DFT results

According to r2SCAN, rock-salt MgTe (elements: metals) (remark: another defect is cheaper) has a lowest antisite pair formation energy of 7.35 eV.

At the r2SCAN level, PdGeS in Pca2₁ (elements: metals) shows a lowest antisite pair formation energy of 3.28 eV.

At the r2SCAN level, Mn₂Al₃Si₂ in Cm shows a lowest antisite pair formation energy of 0.20 eV.

According to r2SCAN, Pt₇Zn in Fm-3m (elements: metals) has a lowest antisite pair formation energy of 0.43 eV.

At the LDA level, Y₃Cu₅ in Cmcm (elements: metals) shows a lowest antisite pair formation energy of 1.51 eV.

According to r2SCAN, LuNi in Pm-3m (elements: metals) has a lowest antisite pair formation energy of 2.73 eV.

At the r2SCAN level, BaAu2SnSe4 in P422 (remark: another defect is cheaper) shows a lowest antisite pair formation energy of 2.05 eV.

According to r²SCAN+rVV10, AgMgGaSe3 in Cm has a lowest antisite pair formation energy of 0.21 eV.

At the r2SCAN level, K2ZnZrSeS3 in Cm (elements: metals) shows a lowest antisite pair formation energy of 1.86 eV.

At the r2SCAN level, KCuPtS₃ in Cmcm shows a lowest antisite pair formation energy of 0.52 eV.

At the r²SCAN+rVV10 level, InTe in R3m (elements: metals) shows a lowest antisite pair formation energy of 2.99 eV.

At the r²SCAN+rVV10 level, Sr₂CuGa₂As₃ in P-6m2 (elements: metals) shows a lowest antisite pair formation energy of 1.45 eV.

According to r2SCAN, MnCoPtAl in P4/nmm (elements: metals) has a lowest antisite pair formation energy of 0.06 eV.

According to r2SCAN, Mn₃Al₂Te₆ in P-31c (elements: metals) has a lowest antisite pair formation energy of 0.32 eV.

According to r2SCAN, Cu₂HgSiSe₃S in Cm has a lowest antisite pair formation energy of 0.35 eV.

According to r2SCAN, BaAgScSeS₂ in P2₁/m (elements: metals) has a lowest antisite pair formation energy of 1.34 eV.

At the r2SCAN level, PmAl₃ in P6₃/mmc (elements: metals) shows a lowest antisite pair formation energy of 3.80 eV.

According to r2SCAN, GaRe3N6 in P6322 (elements: metals) has a lowest antisite pair formation energy of 4.32 eV.

At the r2SCAN level, PrNi₉Si₂ in I4₁/amd (elements: metals) shows a lowest antisite pair formation energy of 0.98 eV.

At the r2SCAN level, La₃Ge₂ in R-3 (elements: metals) shows a lowest antisite pair formation energy of 3.47 eV.

According to r2SCAN, OsSi₂P₄ in Cm (elements: metals) has a lowest antisite pair formation energy of 3.20 eV.

At the r²SCAN+rVV10 level, W2Te3Se in Pmn21 (remark: another defect is cheaper) shows a lowest antisite pair formation energy of 5.79 eV.

According to r2SCAN, CsAg₂PaTe₂S₂ in C2/m (elements: metals) (remark: another defect is cheaper) has a lowest antisite pair formation energy of 2.70 eV.

At the r2SCAN level, ScAsS in P4/nmm shows a lowest antisite pair formation energy of 3.81 eV.